Relaxed structures from a DFT study of an SnS-type monolayer of SnSiSSe (Si and Se above, Sn and S below)

They can include metastable forms, forms that only their symmetry keeps from distorting, and reference structures, such as a clean host or a free molecule. Many lattices were held, and may come from another functional.

A free-standing sheet (1 S, 1 Se, 1 Si and 1 Sn atoms), relaxed in r2SCAN+rVV10 with the lattice free:
4
Lattice="4.6831 0 0 0 3.7079 0 0 0 17" pbc="T T F"
Sn 2.915 1.854 7.15
S 0.011 0 7.611
Se 2.13 1.854 9.749
Si 0.478 0 9.85

A free-standing sheet (1 S, 1 Se, 1 Si and 1 Sn atoms), relaxed in r2SCAN+rVV10:
4
Lattice="4.6831 0 0 0 3.7079 0 0 0 17" pbc="T T F"
Sn 2.554 1.854 7.283
S 0.213 0 7.495
Si 0.213 0 9.691
Se 2.554 1.854 9.892

A free-standing sheet (1 S, 1 Se, 1 Si and 1 Sn atoms), relaxed in r2SCAN+rVV10:
4
Lattice="4.6831 0 0 0 3.7079 0 0 0 17" pbc="T T F"
Sn 2.916 1.854 7.129
S 0.011 0 7.592
Se 2.13 1.854 9.728
Si 0.477 3.707 9.83

A free-standing sheet (1 S, 1 Se, 1 Si and 1 Sn atoms), relaxed in r2SCAN+rVV10:
4
Lattice="4.6831 0 0 0 3.7079 0 0 0 17" pbc="T T F"
Sn 2.054 1.854 7.087
S 0.263 0 7.627
Se 2.462 1.854 9.748
Si 0.756 0 9.899

A free-standing sheet (1 S, 1 Se, 1 Si and 1 Sn atoms), relaxed in r2SCAN+rVV10:
4
Lattice="4.6831 0 0 0 3.7079 0 0 0 17" pbc="T T F"
S 1.206 0 7.038
Sn 2.908 1.854 7.899
Si 0.132 0 8.955
Se 1.288 1.854 10.108

A free-standing sheet (1 S, 1 Se, 1 Si and 1 Sn atoms), relaxed in r2SCAN+rVV10 with the lattice free:
4
Lattice="4.0123 0 0 0 4.0123 0 0 0 17" pbc="T T F"
Sn 2.189 2.006 7.186
S 0.182 0 7.542
Si 0.182 0 9.788
Se 2.189 2.006 9.845

A free-standing sheet (1 S, 1 Se, 1 Si and 1 Sn atoms), relaxed in r2SCAN+rVV10 with the lattice free:
4
Lattice="4.0562 0.024 0 0.024 4.0562 0 0 0 17" pbc="T T F"
Sn 2.325 2.142 7.176
S 0.147 3.996 7.555
Si 0.304 0.121 9.804
Se 2.065 1.881 9.826

A free-standing sheet (1 S, 1 Se, 1 Si and 1 Sn atoms), relaxed in r2SCAN+rVV10:
4
Lattice="4.6831 0 0 0 3.7079 0 0 0 17" pbc="T T F"
Sn 2.554 1.994 7.281
S 0.213 3.667 7.505
Si 0.213 0.145 9.698
Se 2.554 1.609 9.877

A free-standing sheet (1 S, 1 Se, 1 Si and 1 Sn atoms), relaxed in r2SCAN+rVV10 while held at one point of the path of reversal:
4
Lattice="4.6831 0 0 0 3.7079 0 0 0 17" pbc="T T F"
Sn 2.128 1.853 7.099
S 0.287 0 7.574
Se 2.408 1.855 9.773
Si 0.712 0 9.859

A free-standing sheet (1 S, 1 Se, 1 Si and 1 Sn atoms), relaxed in r2SCAN+rVV10:
4
Lattice="4.6831 0 0 0 3.7079 0 0 0 17" pbc="T T F"
Sn 2.192 1.854 7.151
S 0.414 0 7.612
Se 2.979 1.854 9.749
Si 4.632 0 9.85

A free-standing sheet (1 S, 1 Se, 1 Si and 1 Sn atoms), relaxed in r2SCAN with the lattice free:
4
Lattice="4.8003 0 0 0 3.7007 0 0 0 17" pbc="T T F"
Sn 3.017 1.85 7.065
S 4.793 0 7.529
Se 2.157 1.85 9.647
Si 0.507 0 9.76

A free-standing sheet (1 S, 1 Se, 1 Si and 1 Sn atoms), relaxed in r2SCAN:
4
Lattice="4.8003 0 0 0 3.7007 0 0 0 17" pbc="T T F"
Sn 2.618 1.85 7.299
S 0.218 0 7.487
Si 0.218 0 9.67
Se 2.618 1.85 9.894

A free-standing sheet (1 S, 1 Se, 1 Si and 1 Sn atoms), relaxed in r2SCAN:
4
Lattice="4.8003 0 0 0 3.7007 0 0 0 17" pbc="T T F"
Sn 3.017 1.85 7.132
S 4.793 0 7.595
Se 2.157 1.85 9.714
Si 0.507 0 9.826

A free-standing sheet (1 S, 1 Se, 1 Si and 1 Sn atoms), relaxed in r2SCAN:
4
Lattice="4.8003 0 0 0 3.7007 0 0 0 17" pbc="T T F"
Sn 2.07 1.85 7.083
S 0.293 0 7.623
Se 2.507 1.85 9.744
Si 0.803 0 9.9

A free-standing sheet (1 S, 1 Se, 1 Si and 1 Sn atoms), relaxed in r2SCAN:
4
Lattice="4.8003 0 0 0 3.7007 0 0 0 17" pbc="T T F"
S 1.246 0 7.048
Sn 2.968 1.85 7.907
Si 0.15 0 8.946
Se 1.309 1.85 10.099

A free-standing sheet (1 S, 1 Se, 1 Si and 1 Sn atoms), relaxed in r2SCAN with the lattice free:
4
Lattice="4.0306 0 0 0 4.0306 0 0 0 17" pbc="T T F"
Sn 2.199 2.015 7.192
S 0.183 0 7.533
Si 0.183 0 9.777
Se 2.199 2.015 9.847

A free-standing sheet (1 S, 1 Se, 1 Si and 1 Sn atoms), relaxed in r2SCAN with the lattice free:
4
Lattice="4.0815 0.0272 0 0.0272 4.0815 0 0 0 17" pbc="T T F"
Sn 2.351 2.167 7.182
S 0.148 4.018 7.547
Si 0.311 0.126 9.795
Se 2.068 1.884 9.826

A free-standing sheet (1 S, 1 Se, 1 Si and 1 Sn atoms), relaxed in r2SCAN:
4
Lattice="4.8003 0 0 0 3.7007 0 0 0 17" pbc="T T F"
Sn 2.618 2.042 7.3
S 0.218 3.65 7.502
Si 0.218 0.176 9.678
Se 2.618 1.534 9.87

A free-standing sheet (1 S, 1 Se, 1 Si and 1 Sn atoms), relaxed in r2SCAN while held at one point of the path of reversal:
4
Lattice="4.8003 0 0 0 3.7007 0 0 0 17" pbc="T T F"
Sn 2.153 1.849 7.1
S 0.327 0 7.564
Se 2.442 1.852 9.778
Si 0.751 3.7 9.859

A free-standing sheet (1 S, 1 Se, 1 Si and 1 Sn atoms), relaxed in r2SCAN:
4
Lattice="4.8003 0 0 0 3.7007 0 0 0 17" pbc="T T F"
Sn 2.22 1.85 7.154
S 0.444 0 7.616
Se 3.08 1.85 9.734
Si 4.73 0 9.847

A free-standing sheet (1 S, 1 Se, 1 Si and 1 Sn atoms), relaxed in PBEsol with the lattice free:
4
Lattice="4.1373 0 0 0 3.9007 0 0 0 17" pbc="T T F"
Sn 2.4 1.95 7.118
S 0.114 0 7.423
Si 0.343 0 9.682
Se 2.032 1.95 9.777

A free-standing sheet (1 S, 1 Se, 1 Si and 1 Sn atoms), relaxed in PBEsol:
4
Lattice="4.1373 0 0 0 3.9007 0 0 0 17" pbc="T T F"
Sn 2.257 1.95 7.203
S 0.188 0 7.452
Si 0.188 0 9.702
Se 2.257 1.95 9.853

A free-standing sheet (1 S, 1 Se, 1 Si and 1 Sn atoms), relaxed in PBEsol:
4
Lattice="4.1373 0 0 0 3.9007 0 0 0 17" pbc="T T F"
Sn 2.399 1.95 7.171
S 0.114 0 7.475
Si 0.343 0 9.734
Se 2.032 1.95 9.829

A free-standing sheet (1 S, 1 Se, 1 Si and 1 Sn atoms), relaxed in PBEsol:
4
Lattice="4.1373 0 0 0 3.9007 0 0 0 17" pbc="T T F"
S 1.036 0 6.988
Sn 2.607 1.95 7.851
Si 0.077 0 9.017
Se 1.169 1.95 10.145

A free-standing sheet (1 S, 1 Se, 1 Si and 1 Sn atoms), relaxed in PBEsol with the lattice free:
4
Lattice="3.9774 0 0 0 3.9774 0 0 0 17" pbc="T T F"
Sn 2.17 1.989 7.186
S 0.181 0 7.46
Si 0.181 0 9.714
Se 2.17 1.989 9.85

A free-standing sheet (1 S, 1 Se, 1 Si and 1 Sn atoms), relaxed in PBEsol with the lattice free:
4
Lattice="4.0004 0.0136 0 0.0136 4.0004 0 0 0 17" pbc="T T F"
Sn 2.245 2.064 7.182
S 0.157 3.963 7.463
Si 0.279 0.098 9.721
Se 2.073 1.892 9.844

A free-standing sheet (1 S, 1 Se, 1 Si and 1 Sn atoms), relaxed in PBEsol:
4
Lattice="4.1373 0 0 0 3.9007 0 0 0 17" pbc="T T F"
Sn 2.257 2.018 7.194
S 0.188 3.857 7.458
Si 0.188 0.128 9.711
Se 2.257 1.798 9.847

A free-standing sheet (1 S, 1 Se, 1 Si and 1 Sn atoms), relaxed in PBEsol while held at one point of the path of reversal:
4
Lattice="4.1373 0 0 0 3.9007 0 0 0 17" pbc="T T F"
Sn 2.198 1.95 7.189
S 0.155 0 7.46
Si 0.344 0 9.714
Se 2.193 1.95 9.846

A free-standing sheet (1 S, 1 Se, 1 Si and 1 Sn atoms), relaxed in PBEsol while held at one point of the path of reversal:
4
Lattice="4.1373 0 0 0 3.9007 0 0 0 17" pbc="T T F"
Sn 2.239 1.904 7.187
S 0.157 0.03 7.453
Si 0.303 3.819 9.707
Se 2.191 2.05 9.843

A free-standing sheet (1 S, 1 Se, 1 Si and 1 Sn atoms), relaxed in PBEsol:
4
Lattice="4.1373 0 0 0 3.9007 0 0 0 17" pbc="T T F"
Sn 2.113 1.95 7.171
S 0.262 0 7.475
Si 0.033 0 9.734
Se 2.481 1.95 9.829

A free-standing sheet (1 S, 1 Se, 1 Si and 1 Sn atoms), relaxed in LDA with the lattice free:
4
Lattice="4.0857 0 0 0 3.8757 0 0 0 17" pbc="T T F"
Sn 2.365 1.938 7.115
S 0.116 0 7.435
Si 0.33 0 9.685
Se 2.018 1.938 9.765

A free-standing sheet (1 S, 1 Se, 1 Si and 1 Sn atoms), relaxed in LDA:
4
Lattice="4.0857 0 0 0 3.8757 0 0 0 17" pbc="T T F"
Sn 2.229 1.938 7.205
S 0.186 0 7.473
Si 0.186 0 9.716
Se 2.229 1.938 9.847

A free-standing sheet (1 S, 1 Se, 1 Si and 1 Sn atoms), relaxed in LDA:
4
Lattice="4.0857 0 0 0 3.8757 0 0 0 17" pbc="T T F"
Sn 2.364 1.938 7.175
S 0.116 0 7.494
Si 0.331 0 9.744
Se 2.018 1.938 9.826

A free-standing sheet (1 S, 1 Se, 1 Si and 1 Sn atoms), relaxed in LDA:
4
Lattice="4.0857 0 0 0 3.8757 0 0 0 17" pbc="T T F"
S 1.014 0 7.001
Sn 2.581 1.938 7.835
Si 0.065 0 9.031
Se 1.169 1.938 10.134

A free-standing sheet (1 S, 1 Se, 1 Si and 1 Sn atoms), relaxed in LDA with the lattice free:
4
Lattice="3.946 0 0 0 3.946 0 0 0 17" pbc="T T F"
Sn 2.152 1.973 7.19
S 0.179 0 7.48
Si 0.179 0 9.726
Se 2.152 1.973 9.844

A free-standing sheet (1 S, 1 Se, 1 Si and 1 Sn atoms), relaxed in LDA with the lattice free:
4
Lattice="3.9654 0.0115 0 0.0115 3.9654 0 0 0 17" pbc="T T F"
Sn 2.223 2.044 7.185
S 0.154 3.929 7.483
Si 0.271 0.092 9.733
Se 2.06 1.881 9.839

A free-standing sheet (1 S, 1 Se, 1 Si and 1 Sn atoms), relaxed in LDA:
4
Lattice="4.0857 0 0 0 3.8757 0 0 0 17" pbc="T T F"
Sn 2.229 2.004 7.196
S 0.186 3.832 7.478
Si 0.186 0.12 9.724
Se 2.229 1.796 9.841

A free-standing sheet (1 S, 1 Se, 1 Si and 1 Sn atoms), relaxed in LDA while held at one point of the path of reversal:
4
Lattice="4.0857 0 0 0 3.8757 0 0 0 17" pbc="T T F"
Sn 2.19 1.938 7.194
S 0.15 0 7.479
Si 0.322 0 9.724
Se 2.167 1.938 9.842

A free-standing sheet (1 S, 1 Se, 1 Si and 1 Sn atoms), relaxed in LDA while held at one point of the path of reversal:
4
Lattice="4.0857 0 0 0 3.8757 0 0 0 17" pbc="T T F"
Sn 2.224 1.891 7.19
S 0.154 0.031 7.472
Si 0.287 3.796 9.719
Se 2.164 2.033 9.837

A free-standing sheet (1 S, 1 Se, 1 Si and 1 Sn atoms), relaxed in LDA:
4
Lattice="4.0857 0 0 0 3.8757 0 0 0 17" pbc="T T F"
Sn 2.093 1.938 7.175
S 0.256 0 7.495
Si 0.041 0 9.745
Se 2.439 1.938 9.825

A free-standing sheet (4 S, 4 Se, 4 Si and 4 Sn atoms), loosely relaxed in r2SCAN+rVV10:
16
Lattice="9.3663 0 0 0 7.4158 0 0 0 17" pbc="T T F"
Sn 7.64 2.22 6.782
Sn 2.957 5.929 6.782
S 4.094 3.546 6.914
S 8.777 7.253 6.914
S 0.557 3.463 7.598
S 5.241 7.172 7.598
Sn 1.95 1.296 8.096
Sn 6.634 5.004 8.095
Si 9.011 0.274 9.004
Si 4.328 3.983 9.004
Se 7.273 1.835 9.521
Se 2.59 5.543 9.521
Si 5.355 0.289 9.805
Si 0.672 3.997 9.805
Se 3.677 2.103 10.21
Se 8.36 5.81 10.21

A free-standing sheet (4 S, 4 Se, 4 Si and 4 Sn atoms), loosely relaxed in r2SCAN+rVV10:
16
Lattice="9.3663 0 0 0 7.4158 0 0 0 17" pbc="T T F"
Sn 6.477 1.856 6.773
Sn 1.794 5.564 6.773
S 4.181 3.246 6.959
S 8.864 6.954 6.959
S 0.508 3.42 7.708
S 5.191 7.128 7.707
Sn 2.075 1.308 8.065
Sn 6.758 5.015 8.065
Si 9.049 0.279 8.992
Si 4.366 3.987 8.992
Se 7.261 1.854 9.445
Se 2.578 5.562 9.445
Si 5.363 0.286 9.897
Si 0.68 3.995 9.898
Se 3.643 2.12 10.246
Se 8.327 5.828 10.246
